ordered Ga0.75Al0.25Sb0.25P0.75 (Pm) by r2SCAN → V/N 22 A^3/atom